Formula & Space group & System & Theory & Remark & Result \\
\hline
GaLi$_2$O$_4$Rh & P2/m & - & HSE06 & - & lowest zone-center optical phonon frequency (negative if imaginary) 158.6 1/cm \\
AsPdY & F-43m & - & r²SCANh & - & computed band gap 0.94 eV \\
AsSiTe$_2$Zr$_2$ & P-4m2 & biaxially strained by +2.25% in the (001) plane & HSE06+D3(BJ) & doubtful: it relaxed to a cell whose proportions differ from the given one's by over 8% & V/N 20.2 Å^3/atom \\
AuMgZnZr & F-43m & - & LDA & - & formation energy from the elements -0.46 eV/atom \\
Ti$_3$Zn$_4$Zr & P4mm & - & WC & - & mean density of states in a window of roughly ±0.2 eV centred on E$_F$ 0.819 states/eV per atom \\
Al$_2$CsRbS$_4$ & C2 & - & PET-MAD-S 1.6 (machine-learned potential) & - & Debye temperature derived from elastic moduli 193.3 K \\
SeTe$_5$Zn$_6$ & Cm & - & PET-MAD-S 1.6 (machine-learned potential) & - & Debye temperature derived from elastic moduli 229.9 K \\
C$_2$TiV$_2$ & R-3m & - & PBEsol+DMFT & - & largest long-lived d-shell local moment in the paramagnetic state 0.094 μB; max. d-shell μ$_{inst}$ 1.744 μB; quasi-particle mass in units of the bare band mass 1.177 \\